ScInSe2 (R-3m) by DFT (PBEsol) => computed E_LUMO − E_HOMO 0.000 eV
Sb2Se (P-3m1), neutral Sb antisite on the Se site (6-fold site), cell size N_atoms = 36 by r²SCAN+D3(BJ) => computed E_LUMO − E_HOMO 0.000 eV
delafossite YCuO2 (R-3m), Cu-site Bi, substitution level 1/13 by PBE0-1/3 => computed E_LUMO − E_HOMO 2.708 eV, cell spin magnetic moment 2 Bohr magnetons, largest on-site spin moment 0.655 Bohr magnetons
Ag3CuO2 (R-3m), O-site F, substitution level 1/8 by optPBE-vdW => computed E_LUMO − E_HOMO 0.000 eV
Cd6S5Se (P2/m), S-site Br (site 3 of 3), substitution level 1/10 by vdW-DF2 => computed E_LUMO − E_HOMO 0.000 eV
K2NiBr5 (I4mm) by r²SCAN0 => computed E_LUMO − E_HOMO 1.355 eV, largest on-site spin moment 1.317 Bohr magnetons
Ga3As2Sb (R3) by MS1 => computed E_LUMO − E_HOMO 0.000 eV
hexagonal delafossite ScCuO2, Sc-site Ce, substitution level 1/8 by HISS => computed E_LUMO − E_HOMO 3.295 eV, cell spin magnetic moment 1 Bohr magnetons, largest on-site spin moment 0.922 Bohr magnetons
InGa4AlSb6 (P2), neutral Sb vacancy (next to 1 Al, 2 Ga and 1 In), cell size N_atoms = 24 by hybrid DFT (HSE06) => computed E_LUMO − E_HOMO 0.000 eV
GaAl2Sb3 (P2), Pb substituting for Ga, 1 in 4 by N12 => computed E_LUMO − E_HOMO 0.000 eV
Ba2IrZnO6 (Fm-3m) by HISS (remark: not the ground state) => computed E_LUMO − E_HOMO 2.276 eV, largest on-site spin moment 1.526 Bohr magnetons
BaV3O8 (P21/m), vanadium-site Ga (site 3 of 3), substitution level 1/12 by HSE12 => computed E_LUMO − E_HOMO 2.355 eV, cell spin magnetic moment 2 Bohr magnetons, largest on-site spin moment 0.777 Bohr magnetons
Ag2ZnSnS4 (I-42m), Cd substituting for Ag, 1 in 8 by vdW-DF2 => computed E_LUMO − E_HOMO 0.000 eV
β-GaSe (P63/mmc), Ga-site Li, substitution level 1/16 by rVV10 => computed E_LUMO − E_HOMO 0.043 eV
Mg2Cd3ZnTe6 (Cm), Li substituting for Mg (site 1 of 2), 25% Li by DFT (PBEsol) => computed E_LUMO − E_HOMO 0.000 eV
In2GaPSb2 (P3m1) by hybrid DFT (HSE06) => computed E_LUMO − E_HOMO 0.064 eV
ordered In0.75Ga0.25Te0.75Se0.25 (Cm) by DFT (LDA) => computed E_LUMO − E_HOMO 0.000 eV
Sn3Ge3Se2Te4 (P1), Ge-site Al (site 3 of 3), substitution level 1/6 by hybrid DFT (HSE06) => computed E_LUMO − E_HOMO 0.000 eV
FeGe3 (P-1), neutral Ge vacancy (site 3 of 3), cell size N_atoms = 32 by hybrid DFT (HSE06) => computed E_LUMO − E_HOMO 0.000 eV
In4Ga3N7 (I-4m2), N-site C (site 1 of 4), x_C = 7.14% by OFR2 => computed E_LUMO − E_HOMO 0.000 eV
ordered In0.5Ga0.5As0.5Sb0.5 (Pmm2), neutral As antisite on the Ga site (site 1 of 3), cell size N_atoms = 24 by hybrid DFT (HSE06) => computed E_LUMO − E_HOMO 0.000 eV
chalcopyrite AgAlS2 (I-42d), Ag-site Fe, substitution level 1/8 by HISS => computed E_LUMO − E_HOMO 2.071 eV, cell spin magnetic moment 3 Bohr magnetons, largest on-site spin moment 2.788 Bohr magnetons
Ga2SnTe (I-42d), Te-site Bi, substitution level 1/10 by DFT (PBEsol) => computed E_LUMO − E_HOMO 0.000 eV
zircon-type LaVO4, vanadium-site K, substitution level 1/6 by hybrid DFT (HSE06) => computed E_LUMO − E_HOMO 2.442 eV, cell spin magnetic moment 4 Bohr magnetons, largest on-site spin moment 0.862 Bohr magnetons